DFT results

When C7H13ClOPdS (P-1) is calculated with r²SCAN+rVV10, the H–C nearest-neighbor distance is 1.09 Å, the C–O nearest-neighbor distance is 1.23 Å, the C–S nearest-neighbor distance is 1.83 Å, the Pd–C nearest-neighbor distance is 2.06 Å and the Pd–Cl nearest-neighbor distance is 2.38 Å.
When In1 La2 Ni2 (Cmmm) is calculated with r²SCAN, the density of states at the Fermi level is 0.65 per eV per atom.
We ran r²SCAN on S2 Sc4 Te1 (Cmcm) and found that its single-crystal elastic constant C44 is 16.0 GPa, its single-crystal elastic constant C55 is 44.6 GPa and its single-crystal elastic constant C66 is 72.3 GPa.
We ran r²SCAN on Au1 Sc1 Sr1 Te3 (Pnma) and found that its r2SCAN band gap without spin-orbit coupling is 0.61 eV.